With RPBE-D3//r2SCAN+rVV10, we obtain for BuPO3H2 adsorbed on amorphous Si2N2O with 1.7 NH2, 3.4 OH and 3.4 NH per nm² (coverage 0.85 per nm², intact) (remark: not checked against measurements; one small patch, and a learned potential made the glass; the surface is metastable, as it has a lower form) an adsorption energy (negative if bound) of -1.34 eV.
With RPBE//rev-vdW-DF2, we obtain for AlClI$_{3}$* dissociation to AlClI$_{2}$* + I* on the CoAl(110) surface exposing both Al and Co (remark: this method puts whole depositions too far uphill; an adsorbate has partly split) a reaction energy (each species adsorbed separately) of -1.59 eV.
Calculations on the reaction Ta(CH$_{3}$)$_{3}$Cl$_{2}$* + AlH$_{3}$* → Ta(CH$_{3}$)$_{3}$Cl* + AlH$_{3}$Cl* on the Al-terminated Al$_{3}$Ta(110) surface with r2SCAN+rVV10//rev-vdW-DF2 (remark: the same calculation in rev-vdW-DF2 missed its lab check; an adsorbed state has a lower form, perhaps behind a barrier; a lower path, on which other bonds change too, may exist) yield an activation barrier from the separately adsorbed reactants of 1.07 eV.
Calculations on the (11$\bar{2}$4) twin boundary in WC-type TaN with r2SCAN (remark: not checked against measurements) yield a work of separation to the crystal's plain, relaxed faces of 4.63 J/m² and a work of cleaving the perfect crystal on the boundary's planes of 7.37 J/m².